DFT (PBEsol) predicts that NbMnSi (P-62m, hexagonal) (-1.5% equibiaxial strain in (0001)) has a strain component in the direction normal to (0001) of 2.156 %.
DFT (PBE) gives TaNb3C3 (R3m, rhombohedral) (+1% equibiaxial strain in (0001)) a strain component in the direction normal to (0001) of -0.638 %.
PBE+D3(BJ) gives WMoS2Se2 (P3m1, trigonal) (+3% equibiaxial strain in (0001)) a strain component in the direction normal to (0001) of -1.054 %.
DFT (PBEsol) gives WC-type NbN (P-6m2, hexagonal) (+1.5% equibiaxial strain in (0001)) a strain component in the direction normal to (0001) of -0.520 %.
DFT (PBEsol) gives LaYO3 (P3m1) (+1% biaxial strain in the (0001) plane) a strain component in the direction normal to (0001) of -1.193 %.
DFT (PBE) predicts that TiNbAlC (P-3m1, trigonal) (-1.5% equibiaxial strain in (0001)) has a strain component in the direction normal to (0001) of 0.857 %.
rev-vdW-DF2 predicts that 2H-WTe2 (P6_3/mmc, hexagonal) (+2.4% equibiaxial strain in (0001)) has a strain component in the direction normal to (0001) of -1.190 %.
DFT (PBE) predicts that Si5Ge3Sn2 (R3m) (-0.75% biaxial strain in the (0001) plane) has a strain component in the direction normal to (0001) of 0.346 %.
DFT (PBEsol) predicts that HfNi6Ge3Si3 (P-6m2) (-1.5% biaxial strain in the (0001) plane) has a strain component in the direction normal to (0001) of 0.866 %.
DFT (PBEsol) gives Li2TaNbO6 (R-3, rhombohedral) (+1% equibiaxial strain in (0001)) a strain component in the direction normal to (0001) of -0.715 %.
DFT (PBE) gives CdZnSSe (P3m1) (+1.2% biaxial strain in the (0001) plane) a strain component in the direction normal to (0001) of -0.833 %.
PBE+D3(BJ) predicts that Mo4S5Se3 (P3m1, trigonal) (+1% equibiaxial strain in (0001)) has a strain component in the direction normal to (0001) of -0.356 %.
DFT (PBEsol) predicts that HfZrSe4 (R-3m, rhombohedral) (-1.5% equibiaxial strain in (0001)) has a strain component in the direction normal to (0001) of 1.421 %.
DFT (PBE) predicts that 2H-CuGaO2 (P63/mmc) (-0.8% biaxial strain in the (0001) plane) has a strain component in the direction normal to (0001) of 0.329 %.
DFT (PBEsol) gives ZrNbN2 (P-6m2) (-1% biaxial strain in the (0001) plane) a strain component in the direction normal to (0001) of 0.531 %.
rev-vdW-DF2 predicts that Ge3Ga2Te6 (R3m, rhombohedral) (+1% equibiaxial strain in (0001)) has a strain component in the direction normal to (0001) of -1.220 %.
PBE+D3(BJ) predicts that TiSnS4 (P-3m1, trigonal) (+1.2% equibiaxial strain in (0001)) has a strain component in the direction normal to (0001) of -0.765 %.
r2SCAN meta-GGA predicts that ZrV5CN5 (P3m1, trigonal) (-1% equibiaxial strain in (0001)) has a strain component in the direction normal to (0001) of 0.423 %.
DFT (PBEsol) predicts that CdZn5S6 (P3m1, trigonal) (+3% equibiaxial strain in (0001)) has a strain component in the direction normal to (0001) of -1.898 %.
DFT (PBEsol) gives Y3AlO6 (R3, rhombohedral) (+1.6% equibiaxial strain in (0001)) a strain component in the direction normal to (0001) of -1.665 %.
r2SCAN meta-GGA gives CuAlTi2O6 (R3, rhombohedral) (-1.5% equibiaxial strain in (0001)) a strain component in the direction normal to (0001) of 1.197 %.
DFT (PBEsol) gives In4GaP3As2 (R3m) (-1.2% biaxial strain in the (0001) plane) a strain component in the direction normal to (0001) of 0.730 %.
DFT (PBE) gives K5AgS3 (P-62m, hexagonal) (+1% equibiaxial strain in (0001)) a strain component in the direction normal to (0001) of -0.020 %.
DFT (PBEsol) gives LiAuF6 (R-3, rhombohedral) (-0.8% equibiaxial strain in (0001)) a strain component in the direction normal to (0001) of 0.577 %.
DFT (PBEsol) gives Ga3AlAsSb3 (R3m) (+1.5% biaxial strain in the (0001) plane) a strain component in the direction normal to (0001) of -0.744 %.
PBE+D3(BJ) predicts that NbWSe3Te (P3m1, trigonal) (+3% equibiaxial strain in (0001)) has a strain component in the direction normal to (0001) of -1.171 %.
rVV10 predicts that GaGe2SbTe5 (P3m1, trigonal) (+1.5% equibiaxial strain in (0001)) has a strain component in the direction normal to (0001) of -1.719 %.
PBE+D3(BJ) predicts that V2S3Se (P-6m2) (+3% biaxial strain in the (0001) plane) has a strain component in the direction normal to (0001) of -1.373 %.
DFT (PBE) gives SnGe2N4 (R3m, rhombohedral) (+1.6% equibiaxial strain in (0001)) a strain component in the direction normal to (0001) of -0.614 %.
PBE+D3(BJ) gives Bi2TeSe (P3m1, trigonal) (+2% equibiaxial strain in (0001)) a strain component in the direction normal to (0001) of -2.313 %.
PBE+D3(BJ) predicts that Bi2Sb2SeTe5 (R3m, rhombohedral) (-1.5% equibiaxial strain in (0001)) has a strain component in the direction normal to (0001) of 1.644 %.
DFT (PBE) gives WMoN2 (P-3m1, trigonal) (-1% equibiaxial strain in (0001)) a strain component in the direction normal to (0001) of 0.633 %.